DFT results

gaseous AlCl3(CO)⁺, doublet, cation of: carbonyltrichloroaluminium by ωB97X-D3(BJ) -> net Hirshfeld charge on the Al atom 0.54 e, minimum Hirshfeld atomic charge q(Cl) -0.08 e, Hirshfeld charge of the most positive chlorine atom 0.11 e, sum of Hirshfeld atomic charges over the CO ligand 0.32 e, spin population (Hirshfeld) of the aluminum atom 0.01, minimum Hirshfeld spin population on any Cl atom 0.00